First-principles data

Q: What does r²SCAN give for Sc2NH2 [P-3m1]?
A: The unscreened plasma energy of free electrons is 3.89 eV, the least unscreened plasma energy over polarisations is 3.73 eV, the lowest plasmon is 1.11 eV, the interband onset is 1.11 eV, the width of clear window above plasmon is 0.00 eV and the sunlight absorbed by an opaque piece is 63 %.

Task: estimate the r2SCAN+rVV10 result for CaZrSb [P4/nmm].
Answer: unscreened plasma energy of free electrons 2.68 eV, least unscreened plasma energy over polarisations 0.57 eV, lowest plasmon 14.90 eV, interband onset 0.49 eV, sunlight absorbed by an opaque piece 58 % and daylight through a 10 nm film 42 %

Task: estimate the r²SCAN result for Ag2In2Bi [P4/mbm].
Answer: unscreened plasma energy of free electrons 6.46 eV, least unscreened plasma energy over polarisations 6.01 eV, lowest plasmon 10.33 eV, plasmonic quality −ε1/ε2 at 633 nm 1.1, sunlight absorbed by an opaque piece 19 % and daylight through a 10 nm film 15 %

Q: What does r²SCAN give for Sr3Zn4Sn2 [C2/m]?
A: The unscreened plasma energy of free electrons is 3.20 eV, the least unscreened plasma energy over polarisations is 2.56 eV, the lowest plasmon is 11.28 eV, the plasmonic quality −ε1/ε2 at 633 nm is 0.34, the sunlight absorbed by an opaque piece is 46 % and the daylight through a 10 nm film is 35 %.

Q: What does r²SCAN give for MgZn6Ga [Pmm2]?
A: The unscreened plasma energy of free electrons is 7.70 eV, the least unscreened plasma energy over polarisations is 6.96 eV, the lowest plasmon is 12.32 eV, the plasmonic quality −ε1/ε2 at 633 nm is 0.91, the sunlight absorbed by an opaque piece is 19 % and the daylight through a 10 nm film is 10 %.

Q: What does r2SCAN+rVV10 give for BaAgAuSb2 [I-4m2]?
A: The unscreened plasma energy of free electrons is 2.73 eV, the lowest plasmon is 11.14 eV, the sunlight absorbed by an opaque piece is 51 %, the daylight through a 10 nm film is 28 %, the width of hyperbolic range is 0.00 eV and the mean interband ε2 from 800 to 2500 nm is 19.

Q: What does r²SCAN give for Ba5Al5Si [P-6m2]?
A: The unscreened plasma energy of free electrons is 2.17 eV, the least unscreened plasma energy over polarisations is 1.91 eV, the lowest plasmon is 9.97 eV, the sunlight absorbed by an opaque piece is 49 %, the daylight through a 10 nm film is 28 % and the width of hyperbolic range is 0.00 eV.

Q: What does r²SCAN give for Sr2AgO3 [Immm]?
A: The unscreened plasma energy of free electrons is 2.72 eV, the least unscreened plasma energy over polarisations is 0.15 eV, the lowest plasmon is 2.19 eV, the interband onset is 2.97 eV, the width of clear window above plasmon is 0.78 eV and the sunlight absorbed by an opaque piece is 67 %.

Task: estimate the r²SCAN result for Y2MgTiN [P4/mmm].
Answer: unscreened plasma energy of free electrons 2.24 eV, lowest plasmon 12.48 eV, sunlight absorbed by an opaque piece 52 %, daylight through a 10 nm film 30 % and mean interband ε2 from 800 to 2500 nm 20

Task: estimate the r²SCAN result for Sc6SiAs2Se3 [C2/m].
Answer: unscreened plasma energy of free electrons 4.03 eV, least unscreened plasma energy over polarisations 3.79 eV, lowest plasmon 17.77 eV, sunlight absorbed by an opaque piece 60 %, daylight through a 10 nm film 41 % and width of hyperbolic range 0.00 eV

Q: What does r²SCAN give for Sc2Pd5Au5 [C2/m]?
A: The unscreened plasma energy of free electrons is 4.17 eV, the least unscreened plasma energy over polarisations is 3.54 eV, the sunlight absorbed by an opaque piece is 41 %, the daylight through a 10 nm film is 20 %, the width of hyperbolic range is 0.00 eV and the mean interband ε2 from 800 to 2500 nm is 32.

Q: What does r²SCAN give for ScNi6Ge4 [P-6m2]?
A: The unscreened plasma energy of free electrons is 2.90 eV, the least unscreened plasma energy over polarisations is 2.77 eV, the lowest plasmon is 18.20 eV, the sunlight absorbed by an opaque piece is 46 %, the daylight through a 10 nm film is 27 % and the width of hyperbolic range is 0.00 eV.

Q: What does r²SCAN give for LiPa2Pt3 [C2/m]?
A: The unscreened plasma energy of free electrons is 3.37 eV, the least unscreened plasma energy over polarisations is 2.62 eV, the lowest plasmon is 14.19 eV, the sunlight absorbed by an opaque piece is 44 %, the daylight through a 10 nm film is 24 % and the width of hyperbolic range is 0.00 eV.

Task: estimate the r2SCAN+rVV10 result for Y4SnPSe2 [P2/m].
Answer: unscreened plasma energy of free electrons 3.61 eV, least unscreened plasma energy over polarisations 3.52 eV, lowest plasmon 15.84 eV, sunlight absorbed by an opaque piece 63 %, daylight through a 10 nm film 47 % and width of hyperbolic range 0.00 eV

Q: What does r²SCAN give for La2Pt4AgZn3 [P-4m2]?
A: The unscreened plasma energy of free electrons is 3.97 eV, the lowest plasmon is 10.58 eV, the plasmonic quality −ε1/ε2 at 633 nm is 0.36, the sunlight absorbed by an opaque piece is 40 %, the daylight through a 10 nm film is 34 % and the width of hyperbolic range is 0.00 eV.

Task: estimate the r²SCAN result for Sc3Au4Si2 [C2/m].
Answer: unscreened plasma energy of free electrons 3.51 eV, least unscreened plasma energy over polarisations 3.16 eV, lowest plasmon 13.63 eV, sunlight absorbed by an opaque piece 45 %, daylight through a 10 nm film 27 % and width of hyperbolic range 0.00 eV

Task: estimate the r²SCAN result for Y2Pd3Zn [P6_3/mmc].
Answer: unscreened plasma energy of free electrons 3.97 eV, least unscreened plasma energy over polarisations 3.21 eV, lowest plasmon 10.36 eV, plasmonic quality −ε1/ε2 at 633 nm 0.21, sunlight absorbed by an opaque piece 40 % and daylight through a 10 nm film 25 %

Task: estimate the r²SCAN result for Y4Ir3Ga [Pmm2].
Answer: unscreened plasma energy of free electrons 2.71 eV, least unscreened plasma energy over polarisations 1.58 eV, lowest plasmon 12.87 eV, plasmonic quality −ε1/ε2 at 633 nm 0.13, sunlight absorbed by an opaque piece 40 % and daylight through a 10 nm film 22 %

Task: estimate the r²SCAN result for Y3Ir2Ga [P4/mmm].
Answer: unscreened plasma energy of free electrons 4.86 eV, least unscreened plasma energy over polarisations 4.19 eV, lowest plasmon 13.49 eV, plasmonic quality −ε1/ε2 at 633 nm 0.52, sunlight absorbed by an opaque piece 39 % and daylight through a 10 nm film 36 %

Q: What does r²SCAN give for Ga7Al [Fm-3m]?
A: The unscreened plasma energy of free electrons is 11.42 eV, the lowest plasmon is 13.92 eV, the plasmonic quality −ε1/ε2 at 633 nm is 4.2, the sunlight absorbed by an opaque piece is 6 %, the daylight through a 10 nm film is 8 % and the mean interband ε2 from 800 to 2500 nm is 81.

Q: What does r²SCAN give for Ba2Mg5In3 [P-4m2]?
A: The unscreened plasma energy of free electrons is 4.16 eV, the least unscreened plasma energy over polarisations is 3.09 eV, the lowest plasmon is 10.00 eV, the plasmonic quality −ε1/ε2 at 633 nm is 0.20, the sunlight absorbed by an opaque piece is 39 % and the daylight through a 10 nm film is 25 %.

Task: estimate the r²SCAN result for Cu6Zn8Ge [R-3].
Answer: unscreened plasma energy of free electrons 5.97 eV, least unscreened plasma energy over polarisations 5.21 eV, lowest plasmon 13.65 eV, plasmonic quality −ε1/ε2 at 633 nm 0.80, sunlight absorbed by an opaque piece 27 % and daylight through a 10 nm film 24 %

Q: What does r²SCAN give for Sc4Ni2Ir [R-3m]?
A: The unscreened plasma energy of free electrons is 3.46 eV, the least unscreened plasma energy over polarisations is 3.29 eV, the lowest plasmon is 12.93 eV, the plasmonic quality −ε1/ε2 at 633 nm is 0.04, the sunlight absorbed by an opaque piece is 46 % and the daylight through a 10 nm film is 35 %.

Q: What does r²SCAN give for Ni2IrAu [P4/mmm]?
A: The unscreened plasma energy of free electrons is 4.91 eV, the least unscreened plasma energy over polarisations is 3.71 eV, the lowest plasmon is 23.27 eV, the plasmonic quality −ε1/ε2 at 633 nm is 0.82, the sunlight absorbed by an opaque piece is 27 % and the daylight through a 10 nm film is 19 %.

Q: What does r²SCAN give for ZrMnAu4 [P4/mmm]?
A: The unscreened plasma energy of free electrons is 4.36 eV, the least unscreened plasma energy over polarisations is 4.21 eV, the lowest plasmon is 11.06 eV, the sunlight absorbed by an opaque piece is 47 %, the daylight through a 10 nm film is 28 % and the width of hyperbolic range is 0.00 eV.

Task: estimate the r²SCAN result for Y4MgAg5 [P4/mmm].
Answer: unscreened plasma energy of free electrons 4.51 eV, least unscreened plasma energy over polarisations 4.17 eV, lowest plasmon 11.22 eV, plasmonic quality −ε1/ε2 at 633 nm 0.56, sunlight absorbed by an opaque piece 36 % and daylight through a 10 nm film 42 %

Task: estimate the r²SCAN result for Hf2RhCu [P4/mmm].
Answer: unscreened plasma energy of free electrons 5.20 eV, least unscreened plasma energy over polarisations 4.35 eV, lowest plasmon 13.48 eV, plasmonic quality −ε1/ε2 at 633 nm 0.41, sunlight absorbed by an opaque piece 41 % and daylight through a 10 nm film 35 %

Task: estimate the r²SCAN result for ScIrZn [P-62m].
Answer: unscreened plasma energy of free electrons 3.15 eV, least unscreened plasma energy over polarisations 2.98 eV, lowest plasmon 12.59 eV, plasmonic quality −ε1/ε2 at 633 nm 0.30, sunlight absorbed by an opaque piece 42 % and daylight through a 10 nm film 31 %

Task: estimate the r²SCAN result for Ca2Ag2Al [C2/m].
Answer: unscreened plasma energy of free electrons 3.66 eV, least unscreened plasma energy over polarisations 2.92 eV, lowest plasmon 10.84 eV, plasmonic quality −ε1/ε2 at 633 nm 0.98, sunlight absorbed by an opaque piece 29 % and daylight through a 10 nm film 37 %

Task: estimate the r²SCAN result for La2Au3ZnIn4 [P-4m2].
Answer: unscreened plasma energy of free electrons 4.78 eV, least unscreened plasma energy over polarisations 4.14 eV, lowest plasmon 11.21 eV, plasmonic quality −ε1/ε2 at 633 nm 0.30, sunlight absorbed by an opaque piece 41 % and daylight through a 10 nm film 31 %

Q: What does r²SCAN give for SrAu4Ga8Si [P4mm]?
A: The unscreened plasma energy of free electrons is 5.10 eV, the least unscreened plasma energy over polarisations is 3.02 eV, the lowest plasmon is 13.98 eV, the plasmonic quality −ε1/ε2 at 633 nm is 0.20, the sunlight absorbed by an opaque piece is 32 % and the daylight through a 10 nm film is 18 %.

Task: estimate the r²SCAN result for Li4Hg4In3 [P2/m].
Answer: unscreened plasma energy of free electrons 5.99 eV, least unscreened plasma energy over polarisations 5.44 eV, lowest plasmon 10.15 eV, plasmonic quality −ε1/ε2 at 633 nm 1.3, sunlight absorbed by an opaque piece 20 % and daylight through a 10 nm film 23 %